DFT results

* gaseous SnCl2Br, name: bromodichlorotin: ωB97M-V//ωB97X-D3(BJ) (remark: not checked against measurements) vertical IE 9.45 eV, IP_ad 8.52 eV, vertical electron affinity 3.30 eV, adiabatic electron affinity 4.06 eV, vertical detachment energy (VDE) of the anion 4.51 eV